First-principles data

The reaction SiCl2(g) + H* → SiHCl2* (insertion in a surface bond) at a surface Si atom on H-covered Si(001)-2×1, with one Ge atom just under the site (2.36 nm² cell) was studied in rev-vdW-DF2//r2SCAN+rVV10 (remark: not checked against measurements), where its forward reaction barrier from the adsorbed state equals 0.65 eV, its energy of the transition state above the separated reactants equals 0.09 eV, its reverse barrier height Eb,rev equals 1.81 eV and its energetic span δE, max(Ej − Ei) with state j after state i equals 0.65 eV.
Within HSE06-D3(BJ)//r2SCAN+rVV10, the reaction O-[C3H9Si]* + Mo(NtBu)2(NMe2)2 → O-Mo(NtBu)2(NMe2)* + [C3H9Si]NMe2 (Mo(NtBu)2(NMe2)2 = bis(tert-butylimido)bis(dimethylamido)molybdenum) at a full inhibitor layer of (dimethylamino)trimethylsilane (bound by SiMe3(NMe2) + H* → SiC3H9* + C2H7N; 2.7 per nm²) on OH-terminated amorphous Al2O3 (7.2 OH nm⁻²) (1.11 nm² cell) (remark: not checked against measurements; crowded by its periodic images; one patch of a glass that a learned potential made; the slab has a lower form) is found to have a transition-state energy relative to the adsorbed state of 2.42 eV.
Within rev-vdW-DF2//r2SCAN+rVV10, the etch step (*Si)3Si(OH) + HF(g) → (*Si)3SiF + H2O(g) (HF replacing OH) on Si(111), with one OH on each top Si atom (1.15 nm² cell) (remark: r2SCAN+rVV10 missed its lab check on barriers) is found to have an intrinsic barrier from the adsorbed state of 0.76 eV, a ΔETS (relative to the separated reactants) of 0.00 eV and a backward barrier from the adsorbed product state of 0.56 eV.
The reaction O-H* + (O)2Si(OEt)2* → (O)3Si(OEt)* + EtOH (later ligand exchange; following O-H* + Si(OEt)4 → O-Si(OEt)3* + EtOH and then O-H* + O-Si(OEt)3* → (O)2Si(OEt)2* + EtOH; the grafted Si is bonded to two O of the surface) on amorphous SiO2 with a surface OH concentration of 4.1 per nm² (1.45 nm² cell) was studied in rev-vdW-DF2//r2SCAN+rVV10 (remark: r2SCAN+rVV10 missed its lab check on barriers; may be largely strain; one patch of a glass that a learned potential made), where its E_act equals 1.72 eV and its backward barrier from the adsorbed products equals 0.93 eV.
The reaction N-H* + HfCp(NMe2)3 → N-Hf(NMe2)3* + CpH (first ligand exchange) on β-Si3N4 (0001) surface with NH2 and NH densities of 6.0 and 6.0 nm⁻², respectively (1.50 nm² cell) was studied in ωB97M-V//r2SCAN+rVV10 (remark: r2SCAN+rVV10 missed its lab check on barriers; a higher saddle may lie on the way), where its forward reaction barrier from the adsorbed state equals 2.34 eV, its energy of the transition state above the separated reactants equals 1.48 eV, its backward barrier from the adsorbed products equals 1.57 eV and its effective energy barrier including the desorption step (largest climb from any state to any later state) equals 2.34 eV.
Within ωB97M-V//r2SCAN+rVV10, the ligand transfer F* + AlCl(CH3)2 → Cl* + AlF(CH3)2, which hands Cl to a top Ca atom (originally bonded to 7 F) on CaF2(111) (1.52 nm² cell) (remark: r2SCAN+rVV10 missed its lab check on barriers; a higher saddle may lie on the way; a lower path may exist) is found to have an intrinsic barrier from the adsorbed state of 0.90 eV, a ΔETS (relative to the separated reactants) of -0.84 eV, a backward barrier from the adsorbed product state of 1.36 eV and an overall activation barrier including product desorption (maximum energy increase from any state to a subsequent one) of 1.79 eV.
The reaction C4H10O3P* + H2O → BuPO3H2 + OH* at a full inhibitor layer of butylphosphonic acid (bound by BuPO3H2 → PC4H10O3* + ½ H2; 5.4 per nm²) on bare W(110) (1.48 nm² cell) was studied in RPBE//r2SCAN+rVV10 (remark: r2SCAN+rVV10 missed its lab check on layers' densities and losses), where its transition-state energy relative to the adsorbed state equals 1.46 eV, its saddle-point energy relative to the isolated reactants equals 2.21 eV and its reaction energy from the separated reactants to the separated products, with the surface annealed equals -1.27 eV.
Within rev-vdW-DF2//r2SCAN+rVV10, the etch step CH3Cl(g) → CH3 (on 2 Cu) + Cl (on 2 Cu) (CH3Cl breaking its C-Cl bond) on uncovered Cu(110) surface (1.08 nm² cell) (remark: not checked against measurements; a structure isn't fully relaxed) is found to have an intrinsic barrier from the adsorbed state of 0.71 eV, a ΔETS (relative to the separated reactants) of 0.29 eV, a transition-state energy relative to the final state, ETS − EFS of 2.00 eV and a highest overall barrier between any state and a later state on the energy profile of 0.71 eV.
The reaction O-H* + Si(nPr)(OMe)3 → O-Si(nPr)(OMe)2* + MeOH (Si(nPr)(OMe)3 = trimethoxy(propyl)silane) on OH-terminated amorphous TiO2 (4.1 OH nm⁻²) (1.46 nm² cell) was studied in rev-vdW-DF2//r2SCAN+rVV10 (remark: r2SCAN+rVV10 missed its lab check on barriers; one patch of a glass that a learned potential made; the saddle covers only part of the step; the saddle may be that of another motion), where its transition-state energy relative to the adsorbed state equals 0.62 eV and its saddle-point energy relative to the isolated reactants equals -0.55 eV.
Within HSE06-D3(BJ)//r2SCAN+rVV10 with a CCSD(T) cluster correction, the reaction Cl* + H* → HCl(g) (recombinative desorption) at the two atoms of one dimer (C-Cl and C-H) on otherwise H-covered diamond(001)-2×1 (1.01 nm² cell) (remark: r2SCAN+rVV10 missed its lab check on barriers; the products lie above the transition state; the saddle covers only part of the step) is found to have an E_act of 3.11 eV and an effective energy barrier including the desorption step (largest climb from any state to any later state) of 3.11 eV.
The reaction H* + H* → H2(g) (recombinative desorption) at two bonded surface atoms (Ga-H and N-H) on otherwise clean GaN(10-10), with one Al atom in the nearest like top site that isn't bonded to the site (1.32 nm² cell) was studied in ωB97M-V//r2SCAN+rVV10 (remark: r2SCAN+rVV10 missed its lab check on barriers), where its E_act equals 2.69 eV and its backward barrier from the adsorbed products equals 0.83 eV.
Within r2SCAN+rVV10, the etch step (*Cl)(*O)2ZnCl → the surface without it + ZnCl2(g) (ZnCl2 leaving; once the site has reacted with 2 HCl) on clean amorphous InGaZnO4 surface (1.16 nm² cell) (remark: not checked against measurements; one patch of a glass that a learned potential made; the products lie above the transition state; the saddle covers only part of the step) is found to have an E_act of 0.02 eV.
Within RPBE//r2SCAN+rVV10, the etch step HBr(g) → Br (on 1 Al and 2 Ni) + H (on 1 Al and 1 Ni) (HBr breaking its H-Br bond) on clean NiAl(110) slab (0.92 nm² cell) (remark: not checked against measurements) is found to have an intrinsic barrier from the adsorbed state of 0.13 eV, a ΔETS (relative to the separated reactants) of 0.14 eV and a transition-state energy relative to the final state, ETS − EFS of 0.89 eV.
Within r2SCAN on r2SCAN+rVV10 geometries, the reaction Si-O + H2O → Si-OH + H-O of one molecule with one Si-O bond in amorphous MgSiO3 (mean over 3 typical bonds) (remark: barely checked against measurements; a learned potential made the glass; probably about 0.2 eV too low, to judge by coupled cluster on molecules; the search is unsure in glasses with a metal; at some sites the attacked bond doesn't fully break; includes the molecule's move from another atom, where it may react more easily) is found to have a transition-state energy above the molecule's lowest state beside the bond of 1.96 eV.
The reaction B2H6(g) → BH3* + BH3(g) (dissociative adsorption) at the two atoms of one dimer (bare Ge and bare Ge) on H-terminated Si0.75Ge0.25(001)-(2×1) apart from the reaction site, pseudomorphically strained to Si (−1.0%) (2.36 nm² cell) was studied in RPBE//r2SCAN+rVV10 (remark: r2SCAN+rVV10 missed its lab check on barriers; one random arrangement of the alloy; the products lie above the transition state; the saddle covers only part of the step), where its forward reaction barrier from the adsorbed state equals 0.57 eV, its energy of the transition state above the separated reactants equals 0.64 eV and its effective energy barrier including the desorption step (largest climb from any state to any later state) equals 0.93 eV.
The etch step CHF3(g) → CHF2 (on 1 Hf and 1 O) + F (on 2 Hf) (CHF3 breaking its C-F bond) on m-HfO2(001), clean surface (1.06 nm² cell) was studied in rev-vdW-DF2//r2SCAN+rVV10 (remark: not checked against measurements; the surface is metastable, as it has a lower form), where its intrinsic barrier from the adsorbed state equals 0.66 eV, its ΔETS (relative to the separated reactants) equals 0.20 eV, its transition-state energy relative to the final state, ETS − EFS equals 3.03 eV and its highest overall barrier between any state and a later state on the energy profile equals 0.66 eV.
The reaction C2H5* → H* + C2H4(g) (β-hydride elimination; the group's β H atom goes to a surface Ga atom that is two bonds from its site) at two bonded surface atoms (Ga-C2H5 and bare As) on otherwise clean GaAs(111)A-2×2 (1.66 nm² cell) was studied in RPBE//r2SCAN+rVV10 (remark: not checked against measurements), where its E_act equals 1.74 eV and its backward barrier from the adsorbed products equals 0.61 eV.
Within rev-vdW-DF2//r2SCAN+rVV10, the ligand transfer F* + Si(CH3)4 → CH3* + SiF(CH3)3, which hands CH3 to a top Ga atom (originally bonded to 5 F) on fivefold-coordinated site on GaF3(01-12) (2.01 nm² cell) (remark: r2SCAN+rVV10 missed its lab check on barriers) is found to have an intrinsic barrier from the adsorbed state of 0.67 eV, a ΔETS (relative to the separated reactants) of -0.22 eV, a backward barrier from the adsorbed product state of 1.21 eV and an overall activation barrier including product desorption (maximum energy increase from any state to a subsequent one) of 1.24 eV.
The reaction N2H4 → NH2* + NH2* (dissociative adsorption) on bare Mo(110) (1.12 nm² cell) was studied in rev-vdW-DF2//r2SCAN+rVV10 (remark: r2SCAN+rVV10 missed its lab check on barriers), where its forward reaction barrier from the adsorbed state equals 0.28 eV, its energy of the transition state above the separated reactants equals -1.45 eV and its reverse barrier height Eb,rev equals 2.88 eV.
Within HSE06-D3(BJ)//r2SCAN+rVV10, the reaction Hf(NEtMe)4 → Hf(NEtMe)3* + NEtMe* (dissociative adsorption) on bare Ge(100), with buckled dimers (p(2×2)) (1.28 nm² cell) (remark: r2SCAN+rVV10 missed its lab check on barriers; a lower path may exist; crowded by its periodic images) is found to have a forward reaction barrier from the adsorbed state of 0.86 eV, an energy of the transition state above the separated reactants of -2.01 eV, a reverse barrier height Eb,rev of 0.38 eV and an energetic span δE, max(Ej − Ei) with state j after state i of 0.86 eV.
The reaction Si-O + NH3 → Si-NH2 + H-O of one molecule with one Si-O bond in Si2N2O glass (at one 1.61 Å bond picked as typical, with the attacked Si bonded to 3 O and 1 N, and the leaving O to 2 Si at an angle of 122° to the bond) was studied in PBE0-D3(BJ) on r2SCAN+rVV10 geometries (remark: barely checked against measurements; a learned potential made the glass; other bonds change too; probably about 0.2 eV too low, to judge by coupled cluster on molecules; includes the molecule's move from another atom, where it may react more easily; the attacked bond doesn't fully break), where its transition-state energy above the molecule's lowest state beside the bond equals 2.78 eV.
Within RPBE//r2SCAN+rVV10, the reaction Si (adatom) + Al (top layer) → Si (top layer) + Al (adatom) (an adatom's exchange into the top layer) on bare AlAs(110) (1.36 nm² cell) (remark: not checked against measurements; a structure isn't fully relaxed) is found to have an E_act of 1.09 eV and a reverse barrier height Eb,rev of 1.21 eV.
The reaction O-H* + Ru(cymene)(chd) → O-Ru(cymene)(chd·H)* (Ru(cymene)(chd) = (1,3-cyclohexadiene)(p-cymene)ruthenium) on OH-covered Cu2O(100) (5.6 bridging OH per nm²), a model for native Cu oxide (1.43 nm² cell) was studied in r2SCAN+rVV10 (remark: this method missed its lab check on barriers; a lower path may exist; crowded by its periodic images), where its transition-state energy relative to the adsorbed state equals 1.29 eV.
The reaction [C5H7O2]* + MoCl5 → Cl* + [C5H7O2]MoCl4* at a full inhibitor layer of acetylacetone (enol) (bound by Hacac → C5H7O2* + ½ H2; 3.4 per nm²) on bare TiN(100) (1.78 nm² cell) was studied in r2SCAN+rVV10 (remark: not checked against measurements; from a constrained structure, not a true saddle; the adsorbed precursor is ionized, so this holds only at about one per cell), where its transition-state energy relative to the adsorbed state equals 2.26 eV.
Within r2SCAN+rVV10, the reaction Ru(dmbd)(CO)3 → RuC9H10O3* (in which its C bonds to the surface's O; Ru(dmbd)(CO)3 = tricarbonyl(2,3-dimethylbutadiene)ruthenium) on hydroxylated m-ZrO2(-111) with 4.5 bridging OH/nm² (1.33 nm² cell) (remark: this method missed its lab check on barriers) is found to have a transition-state energy relative to the adsorbed state of 0.86 eV and a saddle-point energy relative to the isolated reactants of -0.08 eV.
Within RPBE//r2SCAN+rVV10, the etch step *Ga + *OH + HCl(g) + H2O(g) → *Ga-Cl + H2O(g) + H2O(g) (HCl turning OH into H2O, with H2O as the proton's relay) on GaN(10-10) with each topmost Ga capped by one OH and each topmost N by one H (0.99 nm² cell) (remark: not checked against measurements) is found to have an activation barrier (from an intermediate) of 0.29 eV, a ΔETS vs. isolated reactants of -0.05 eV, a backward barrier from the surface-bound products of 0.60 eV and an overall Ea (max. rise from any state to a later one, incl. desorption) of 0.29 eV.
The reaction Zn (adatom) + Ga (top layer) → Zn (top layer) + Ga (adatom) (an adatom's exchange into the top layer) on clean GaN(10-10) (1.32 nm² cell) was studied in rev-vdW-DF2//r2SCAN+rVV10 (remark: not checked against measurements), where its E_act equals 1.23 eV and its reverse barrier height Eb,rev equals 1.39 eV.